crystal & space group & functional & energy of formation [eV/atom] \\
\hline
Cu$_{2}$ZnSnS$_{2}$Se$_{2}$ & No. 42 & r2SCAN & -0.5 \\